HfTaMoC3 (P-3m1), P-3m1 order with 33% unlike pairs by TPSS (remark: doubtful: it includes the strain energy of another functional's geometry) -> energy relative to the P3m1 ordering -7.964 meV/atom
ordered MoS1.5Se0.5 (P-6m2, no. 187), P-6m2 ordering, 20% unlike pairs by PET-MAD-S 1.6+D3(BJ) (machine-learned potential) -> energy relative to the P3m1 ordering -0.264 meV/atom
Sn3S2Se4 (P-3m1, no. 164), P-3m1 ordering, 17% unlike pairs by PBE+rVV10L (remark: doubtful: it includes the strain energy of another functional's geometry) -> energy relative to the P3m1 ordering -1.980 meV/atom
Sn5S8Se2 (P-3m1), P-3m1 order with 10% unlike pairs by MACE-MPA-0+D3(BJ) (machine-learned potential) -> energy relative to the P3m1 ordering -3.388 meV/atom